First-principles data

tungsten vanadium oxide WV₂O₆ (P4₂/mnm), (001) surface, 12.9 Å thin film / HSE06 hybrid DFT (remark: doubtful: it includes the strain energy of another functional's geometry) / surface energy: 1.47 J/m2